Simulation summary

We ran r²SCAN+rVV10 on C19H18ClNO (P-1, no. 2) and found that its distance to the next valence band is 0.05 eV.
We ran r²SCAN+rVV10 on NdTe3 (Cmcm) and found that its plasma frequency is 5.88 eV, its rms Fermi velocity is 14.6 ×10⁵ m/s, its resistivity times mean free path is 21.2 ×10⁻¹⁶ Ω m², its lowest plasma frequency is 0.58 eV, its highest plasma frequency is 7.28 eV and its resistivity times mean free path along best axis is 13.9 ×10⁻¹⁶ Ω m².
When Ca2(CN2)I2 (C2/m, no. 12) is calculated with r²SCAN+rVV10, the field gradient Vzz (Ca) is 1.50 ×10²¹ V/m², the field gradient's asymmetry (Ca) is 0.92, the quadrupole coupling size (Ca) is 1.48 MHz, the highest NQR line (Ca) is 0.289 MHz, the field gradient Vzz (C) is -4.34 ×10²¹ V/m² and the field gradient's asymmetry (C) is 0.07.
When IrAg2Sn8 (P-1, no. 2) is calculated with r²SCAN, the resistivity times mean free path along worst axis is 32.5 ×10⁻¹⁶ Ω m².
We ran r²SCAN+rVV10 on Ba3GaSb (C2/m, no. 12) and found that its field gradient Vzz (Ga) is 1.75 ×10²¹ V/m², its field gradient's asymmetry (Ga) is 0.62, its quadrupole coupling size (Ga) is 7.22 MHz, its highest NQR line (Ga) is 3.83 MHz, its field gradient Vzz (Sb) is 3.90 ×10²¹ V/m² and its field gradient's asymmetry (Sb) is 0.25.
We ran r²SCAN on HoIrSn (P-62m, no. 189) and found that its states at the Fermi level is 0.62 per eV per atom.
When Yb2CuGe4O12 (P-1, no. 2) is calculated with r²SCAN+U, the calculated band gap is 1.0 eV.
When Pr2CBr (P63/mmc, no. 194) is calculated with r²SCAN, the interband ε2 (0.5 eV) is 0.00, the interband ε2 (0.75 eV) is 0.17, the interband ε2 (1 eV) is 1.8, the interband ε2 (1.25 eV) is 3.8, the interband ε2 (1.5 eV) is 3.8 and the interband ε2 (2 eV) is 5.2.